Computed values

r²SCAN+rVV10 predicts that CsRuSe₂ in C2/c, No. 15 has a net magnetic moment μ of 0.00 μ_B/atom.
r²SCAN gives V₃MnRh₄ in Pmc2₁, No. 26 a net magnetic moment μ of 0.11 μ_B/atom.
r²SCAN predicts that Ti₈FeNi₃ in P4/mmm, No. 123 has a net magnetic moment μ of 0.00 μ_B/atom.
r²SCAN gives MoFeSi in Pnma a net magnetic moment μ of 0.00 μ_B/atom.
r²SCAN+rVV10 predicts that Ba₈CuN₂ in C2/m, No. 12 has a net magnetic moment μ of 0.06 μ_B/atom.
r²SCAN+rVV10 predicts that Ag₂AlGeSe₄ in I-4, No. 82 has a net magnetic moment μ of 0.09 μ_B/atom.
r²SCAN+U+rVV10 predicts that Cr₃TeBr₇ in P3m1, No. 156 has a net magnetic moment μ of 0.00 μ_B/atom.
r²SCAN gives V6Cr5Al in Immm a net magnetic moment μ of 0.09 μ_B/atom.
r²SCAN gives MoMn4Zn in F-43m a net magnetic moment μ of 0.00 μ_B/atom.
r²SCAN predicts that Hf₃Fe₄As₄ in Pm, No. 6 has a net magnetic moment μ of 0.00 μ_B/atom.
r²SCAN gives Sc₃Zr₃RuBi₂ in P-62m, No. 189 a net magnetic moment μ of 0.19 μ_B/atom.
r²SCAN gives MnAu₃In in P2₁/m, No. 11 a net magnetic moment μ of 0.00 μ_B/atom.
r²SCAN+rVV10 predicts that GdZrSb in I4/mmm, No. 139 has a net magnetic moment μ of 2.61 μ_B/atom.
r²SCAN gives Sr₁₁In₃Ga₄ in Fm-3m, No. 225 a net magnetic moment μ of 0.00 μ_B/atom.
r²SCAN predicts that Zr₅Fe₄Rh in P4/mmm, No. 123 has a net magnetic moment μ of 0.32 μ_B/atom.
r²SCAN+rVV10 gives Pa₂Br₈Cl in C2/m, No. 12 a net magnetic moment μ of 0.09 μ_B/atom.